Computed values

Within r2SCAN, La2CuAg in Amm2 is found to have an electrons per atom (filled shells, La 5d) of 2.3, a band centre from the Fermi level (filled shells, La 5d) of -1.57 eV, an electrons per atom (filled shells, La 4f) of 0.1, a band centre from the Fermi level (filled shells, La 4f) of -1.49 eV, an electrons per atom (filled shells, Cu 3d) of 9.7 and a band centre from the Fermi level (filled shells, Cu 3d) of -3.04 eV.

Within r2SCAN + SOC, Zr(SeO3)2 in P21/c, No. 14 is found to have a valence spin splitting of 0.00 meV, a valence spin splitting coefficient α of 0.00 eV Å, a conduction spin splitting of 0.00 meV and a conduction spin splitting coefficient α of 0.00 eV Å.